First-principles data

At the r2SCAN ΔSCF on r2SCAN+rVV10 geometries level, a Cl atom (bonded to Ti; one of 2 alike) of intact adsorbed TiCl4 on bare, unpassivated (001) surface of the monoclinic polymorph of HfO2 (θ = 0.95 nm⁻²) (remark: its lab check passed, but had no case like this; the surface is metastable, as it has a lower form; at best metastable, as a reacted form is lower) shows a Cl 2p3/2 binding energy (referenced to the vacuum level of the adsorbate-free surface, calibrated to one measured line) of 204.45 eV. According to r2SCAN ΔSCF on r2SCAN+rVV10 geometries, a Cl atom (bonded to Al of the surface) of reacted BCl3 (split into BCl2 (on O) and Cl (on Al)) on hydroxylated α-Al2O3(0001) (5.1 terminal OH/nm², 5.1 bridging OH/nm²) (θ = 0.73 nm⁻²) (remark: its lab check passed, but had no case like this; other products may be lower) has a Cl 2p3/2 binding energy (referenced to the vacuum level of the adsorbate-free surface, calibrated to one measured line) of 204.51 eV. At the HSE06 ΔSCF on r2SCAN+rVV10 geometries level, a surface Cl atom (bonded to Cl and Ti; 0.1 Å above the adsorbate-free surface's top heavy atom) beside reacted F2 (split into 2 × F (on Ti)) on chlorinated rutile TiO2(110), with 2.6 terminal Cl and 2.6 bridging Cl per nm² (coverage 0.87 per nm²) (remark: its lab check passed, but had no case like this; other products may be lower; less sure, as electrons probably drifted into a level that the hole pulls down) shows a Cl 2p3/2 binding energy (referenced to the vacuum level of the adsorbate-free surface, calibrated to one measured line) of 206.73 eV.